* trigonal yttrium oxyfluoride, Ag-for-Y substitution (Ag(Y)), μ_i = μ_i(pure element) for every species: r²SCAN with HSE06 band edges (remark: not checked against measurements) formation energy with the Fermi level at midgap 9.42 eV, energetically most favorable charge state, Fermi level halfway between VBM and CBM -2 e
* GaAl3P4 in P-43m, interstitial W, an ordered alloy, with the pure elements as reservoirs: DFT-HSE06 (remark: a lower state may be missing; a hybrid suits this metal reservoir poorly; not checked against measurements) formation energy with the Fermi level at midgap 4.12 eV, energetically most favorable charge state, Fermi level halfway between VBM and CBM 1 e, formation energy E_f of the defect with charge +3 for a Fermi level at the top of the valence band 2.17 eV, formation energy E_f of the defect with charge +2 for a Fermi level at the top of the valence band 2.30 eV, formation energy E_f of the defect with charge +1 for a Fermi level at the top of the valence band 2.96 eV, formation energy E_f of the defect with charge 0 for a Fermi level at the top of the valence band 4.25 eV
* zircon (ZrSiO₄), Co interstitial defect (Coᵢ), μ_i = μ_i(pure element) for every species: r²SCAN with HSE06 band edges (remark: a lower state may be missing; not checked against measurements) formation energy with the Fermi level at midgap 2.57 eV, energetically most favorable charge state, Fermi level halfway between VBM and CBM 1 e
* YAG (Y3Al5O12) in Ia-3d, Se on O's site, with the pure elements as reservoirs: rev-vdW-DF2 with HSE06 band edges (remark: not checked against measurements) formation energy with the Fermi level at midgap 7.04 eV, energetically most favorable charge state, Fermi level halfway between VBM and CBM 0.00 e
* luzonite Ga₃AlAs₄, Fe-for-Ga substitution (Fe(Ga)), ordered alloy, chemical potentials referenced to the elemental phases: r²SCAN with HSE06 band edges (remark: not checked against measurements) formation energy with the Fermi level at midgap 1.56 eV, energetically most favorable charge state, Fermi level halfway between VBM and CBM -1 e
* Al1 Ga1 Sb2 in P-4m2, No. 115, Be-for-Ga substitution (Be(Ga)), ordered alloy, chemical potentials referenced to the elemental phases: r²SCAN+rVV10 with HSE06 band edges (remark: not checked against measurements) formation energy with the Fermi level at midgap 0.55 eV, energetically most favorable charge state, Fermi level halfway between VBM and CBM -1 e
* Zn2SnO4 in P4122, Sc on Zn's site, on the 4a site with 6 O neighbours at a mean 2.13 Å, with the pure elements as reservoirs: rev-vdW-DF2 with HSE06 band edges (remark: not checked against measurements) formation energy with the Fermi level at midgap -5.85 eV, energetically most favorable charge state, Fermi level halfway between VBM and CBM 1 e
* HZO in P-1, No. 2, K-for-Zr substitution (K(Zr)), ordered alloy, chemical potentials referenced to the elemental phases: r²SCAN with HSE06 band edges (remark: not checked against measurements) formation energy with the Fermi level at midgap 9.17 eV, energetically most favorable charge state, Fermi level halfway between VBM and CBM -3 e
* Mg1 Se4 Zn3 in P-43m, No. 215, Mo-for-Zn substitution (Mo(Zn)), ordered alloy, chemical potentials referenced to the elemental phases: rev-vdW-DF2 with HSE06 band edges (remark: not checked against measurements) formation energy with the Fermi level at midgap 3.39 eV, energetically most favorable charge state, Fermi level halfway between VBM and CBM 1 e
* triclinic ordered GeSe₀.₂₅S₀.₇₅ in P1̄, Gd-for-Ge substitution, ordered alloy, Wyckoff site 2i with 3 S neighbors at an average distance of 2.44 Å, chemical potentials of the pure elements: rev-vdW-DF2 with HSE06 band edges (remark: not converged with the cell's size; the guest's 4f shell is frozen; not checked against measurements) formation energy with the Fermi level at midgap -3.31 eV, energetically most favorable charge state, Fermi level halfway between VBM and CBM 1 e
* zinc-blende ZnS in F-43m, interstitial Ru, with the pure elements as reservoirs: DFT-HSE06 (remark: a lower state may be missing; a hybrid suits this metal reservoir poorly; not checked against measurements) formation energy with the Fermi level at midgap 3.30 eV, energetically most favorable charge state, Fermi level halfway between VBM and CBM 1 e, formation energy E_f of the defect with charge +2 for a Fermi level at the top of the valence band 0.31 eV, formation energy E_f of the defect with charge +1 for a Fermi level at the top of the valence band 1.61 eV, formation energy E_f of the defect with charge 0 for a Fermi level at the top of the valence band 3.79 eV, formation energy E_f of the defect with charge -1 for a Fermi level at the top of the valence band 7.13 eV
* InAlP2 in P-4m2, Bi on P's site, with the pure elements as reservoirs: DFT-HSE06 (remark: not checked against measurements) formation energy with the Fermi level at midgap 1.68 eV, energetically most favorable charge state, Fermi level halfway between VBM and CBM 0.00 e, formation energy E_f of the defect with charge 0 for a Fermi level at the top of the valence band 1.68 eV
* MgZn7Se8 in F-43m, Mn on Mg's site, an ordered alloy, with the pure elements as reservoirs: r²SCAN with HSE06 band edges (remark: not checked against measurements) formation energy with the Fermi level at midgap 0.91 eV, energetically most favorable charge state, Fermi level halfway between VBM and CBM 0.00 e
* cubic boron arsenide, Bi-for-As substitution (Bi(As)), μ_i = μ_i(pure element) for every species: r²SCAN with HSE06 band edges (remark: not checked against measurements) formation energy with the Fermi level at midgap 2.63 eV, energetically most favorable charge state, Fermi level halfway between VBM and CBM 0.00 e
* Al3 As4 In1 in P-43m, No. 215, Nb-for-Al substitution (Nb(Al)), ordered alloy, chemical potentials referenced to the elemental phases: DFT-HSE06 (remark: a hybrid suits this metal reservoir poorly; not checked against measurements) formation energy with the Fermi level at midgap 2.01 eV, energetically most favorable charge state, Fermi level halfway between VBM and CBM 0.00 e, formation energy E_f of the defect with charge +2 for a Fermi level at the top of the valence band 1.24 eV, formation energy E_f of the defect with charge +1 for a Fermi level at the top of the valence band 1.29 eV, formation energy E_f of the defect with charge 0 for a Fermi level at the top of the valence band 2.01 eV, formation energy E_f of the defect with charge -1 for a Fermi level at the top of the valence band 4.03 eV
* zinc-blende AlP in F-43m, Cd on Al's site, with the pure elements as reservoirs: DFT-HSE06 (remark: not checked against measurements) formation energy with the Fermi level at midgap 1.89 eV, energetically most favorable charge state, Fermi level halfway between VBM and CBM -1 e, formation energy E_f of the defect with charge 0 for a Fermi level at the top of the valence band 2.45 eV, formation energy E_f of the defect with charge -1 for a Fermi level at the top of the valence band 3.04 eV